{"compound": "TiCo2Al2", "space_group": "R3m", "method": "EAM (force field)", "remark": "doubtful: it relaxed to a cell whose proportions differ from the given one's by over 8%", "lowest optical phonon frequency at Γ (imaginary shown as negative) [cm⁻¹]": 67.38}
{"compound": "IrCo2Cu2Al5", "space_group": "C2/m", "method": "MACE-MPA-0 (machine-learned potential)", "lowest optical phonon frequency at Γ (imaginary shown as negative) [cm⁻¹]": 81.93}
{"compound": "ordered PbBeS1.5Se0.5", "space_group": "R3m", "method": "MACE-MPA-0+D3(BJ) (machine-learned potential)", "remark": "doubtful: it relaxed to a cell whose proportions differ from the given one's by over 8%", "lowest optical phonon frequency at Γ (imaginary shown as negative) [cm⁻¹]": 13.58}
{"compound": "FeCoPtNi", "space_group": "Pmmm", "method": "DFT (PBEsol)", "lowest optical phonon frequency at Γ (imaginary shown as negative) [cm⁻¹]": 139.1}